At the r2SCAN+rVV10 level, a molybdenum dopant on a germanium site (Mo_Ge) in half-Heusler PtTiGe [F-43m] (1 in 8) shows a total spin magnetic moment of the cell of 2 μ_B and a max. atomic spin moment m_s of 1.155 μ_B.
At the r2SCAN+rVV10 level, a silver dopant on a silicon site (Ag_Si) in eulytite (bismuth orthosilicate) (1 in 6) shows a total spin magnetic moment of the cell of 1 μ_B and a max. atomic spin moment m_s of 0.079 μ_B.
According to r2SCAN+rVV10, a boron dopant on an oxygen site (B_O) (site 1 of 2) in rhombohedral Ni4CaO8 [R-3m] (1 in 16) has a total spin magnetic moment of the cell of 9 μ_B and a max. atomic spin moment m_s of 1.659 μ_B.
According to r²SCAN, Al substituting for Zn (site 2 of 2) in MgCdZnSe3 [P3m1] (1 in 6) (remark: doubtful: the moment doesn't fit the electron count, so bands are partly filled on this k-mesh) has a total spin magnetic moment of the cell of 0.546 μ_B and a max. atomic spin moment m_s of 0.036 μ_B.
According to vdW-DF-cx, a neutral Ga vacancy (site 1 of 2) in Mg3Ga2GeO8 [Cm] (28-atom cell) has a total spin magnetic moment of the cell of 2.998 μ_B and a max. atomic spin moment m_s of 0.548 μ_B.
According to LDA, a tellurium dopant on a gallium site (Te_Ga) in wurtzite gallium arsenide [P6_3mc] (1 in 18) (remark: doubtful) has a total spin magnetic moment of the cell of 0.246 μ_B and a max. atomic spin moment m_s of 0.045 μ_B.
At the PBEsol+U+D3 level, an antimony dopant on a selenium site (Sb_Se) (site 2 of 2) in tetragonal BiCu2LaO2Se2 [P4mm] (1 in 8) (remark: doubtful) shows a total spin magnetic moment of the cell of 0.285 μ_B and a max. atomic spin moment m_s of 0.062 μ_B.
According to GGA-PBEsol, a neutral gallium vacancy (V_Ga) in monoclinic GaTiF5 [C2/c] (28-atom cell) has a total spin magnetic moment of the cell of 1 μ_B and a max. atomic spin moment m_s of 0.214 μ_B.
According to vdW-DF2, a neutral H vacancy in K2LiAlH6 [Fm-3m] (40-atom cell) has a total spin magnetic moment of the cell of 1 μ_B and a max. atomic spin moment m_s of 0.344 μ_B.
According to SCAN+rVV10, a chlorine dopant on an oxygen site (Cl_O) (next to 2 Sc) in orthorhombic ScLa3O6 [Amm2] (1 in 18) has a total spin magnetic moment of the cell of 1 μ_B and a max. atomic spin moment m_s of 0.209 μ_B.
According to r²SCAN, a tin dopant on an indium site (Sn_In) (site 1 of 7) in orthorhombic In7N2PAs4 [Imm2] (7.14% Sn) (remark: doubtful) has a total spin magnetic moment of the cell of 0.467 μ_B and a max. atomic spin moment m_s of 0.037 μ_B.
According to LDA, an arsenic dopant on a selenium site (As_Se) in tetragonal GaPSe4 [P-42c] (1 in 32) has a total spin magnetic moment of the cell of 1 μ_B and a max. atomic spin moment m_s of 0.114 μ_B.
According to GGA-PBEsol, a phosphorus dopant on a sulfur site (P_S) in tetragonal MnCd4S4Se [I-4] (8.33% P) has a total spin magnetic moment of the cell of 14 μ_B and a max. atomic spin moment m_s of 4.085 μ_B.
According to GGA-PBEsol, Mn substituting for Ru in Ba2LaRuO6 [P-1] (1 in 4) (remark: not the ground state) has a total spin magnetic moment of the cell of 11 μ_B and a max. atomic spin moment m_s of 2.518 μ_B.
At the rVV10 level, an antimony dopant on a tellurium site (Sb_Te) (site 6 of 7) in trigonal VMo3SeTe7 [P3m1] (1 in 21) (remark: doubtful: the moment doesn't fit the electron count, so bands are partly filled on this k-mesh) shows a total spin magnetic moment of the cell of 2.91 μ_B and a max. atomic spin moment m_s of 0.950 μ_B.
According to r²SCAN, a bromine dopant on an oxygen site (Br_O) (site 3 of 3) in β-lithium phosphate (1 in 16) has a total spin magnetic moment of the cell of 1 μ_B and a max. atomic spin moment m_s of 0.280 μ_B.
According to HSE12, a bismuth dopant on a lead site (Bi_Pb) (site 2 of 2) in orthorhombic SnPb3Se4 [Cmmm] (16.7% Bi) (remark: doubtful) has a total spin magnetic moment of the cell of 0.000 μ_B and a max. atomic spin moment m_s of 0.000 μ_B.
At the revTPSS level, a neutral I vacancy in SrCaNI [P63mc] (32-atom cell) (remark: doubtful: the moment doesn't fit the electron count, so bands are partly filled on this k-mesh) shows a total spin magnetic moment of the cell of 0.900 μ_B and a max. atomic spin moment m_s of 0.018 μ_B.
At the GGA-PBEsol level, a neutral strontium vacancy (V_Sr) (site 3 of 3) in triclinic Ga3Sr3N5 [P-1] (44-atom cell) (remark: doubtful: the moment doesn't fit the electron count, so bands are partly filled on this k-mesh) shows a total spin magnetic moment of the cell of 1.335 μ_B and a max. atomic spin moment m_s of 0.250 μ_B.
At the r²SCAN level, Cr substituting for Cu in spinel GeCu2O4 [I41/amd] (1 in 8) (remark: doubtful: the moment doesn't fit the electron count, so bands are partly filled on this k-mesh) shows a total spin magnetic moment of the cell of 2.395 μ_B and a max. atomic spin moment m_s of 2.558 μ_B.
At the optB88-vdW level, a neutral iron vacancy (V_Fe) in trigonal Fe2SrBa3O9 [P-3m1] (45-atom cell) (remark: not the ground state) shows a total spin magnetic moment of the cell of 20 μ_B and a max. atomic spin moment m_s of 2.245 μ_B.
At the r²SCAN level, a neutral zinc vacancy (V_Zn) (site 3 of 5) in monoclinic Zn5Cd2MgO8 [Pm] (32-atom cell) shows a total spin magnetic moment of the cell of 2 μ_B and a max. atomic spin moment m_s of 0.512 μ_B.
According to r²SCAN, Se substituting for P in Zn2PN3 [Cmc21] (1 in 6) has a total spin magnetic moment of the cell of 1 μ_B and a max. atomic spin moment m_s of 0.384 μ_B.
At the AM05 level, a tin dopant on a bismuth site (Sn_Bi) in monoclinic BiAgSrSe3 [P2_1/m] (1 in 4) (remark: doubtful) shows a total spin magnetic moment of the cell of 0.004 μ_B and a max. atomic spin moment m_s of 0.001 μ_B.